Computed values

When an ultrathin sheet of BN is calculated with LAK, the lowest zone-center optical phonon frequency (negative if imaginary) is 826.4 cm⁻¹. We ran r2SCAN on ordered In0.5Al0.5 (R-3m) and found that its lowest zone-center optical phonon frequency (negative if imaginary) is 52.13 cm⁻¹. We ran PET-OMAD-S (machine-learned potential) on NbW3CN3 (Cm) and found that its lowest zone-center optical phonon frequency (negative if imaginary) is 52.39 cm⁻¹. When BGaP2 (P3m1) is calculated with r2SCAN, the lowest zone-center optical phonon frequency (negative if imaginary) is 74.67 cm⁻¹. When ordered Sn0.5Ge0.5Se (R-3m) (+3.6% uniaxial strain along [11-20]) is calculated with PBEsol, the lowest zone-center optical phonon frequency (negative if imaginary) is -75.59 cm⁻¹. We ran PBE on AsGa (-3% uniaxial strain along [111]) and found that its lowest zone-center optical phonon frequency (negative if imaginary) is 254.2 cm⁻¹. When N2SiZn (P3m1) (+3% biaxial strain in the (11-20) plane) is calculated with PBE, the lowest zone-center optical phonon frequency (negative if imaginary) is 163.4 cm⁻¹. When hcp Al (+1% biaxial strain in the (0001) plane) is calculated with PET-OMat-S (machine-learned potential), the lowest zone-center optical phonon frequency (negative if imaginary) is 105.0 cm⁻¹.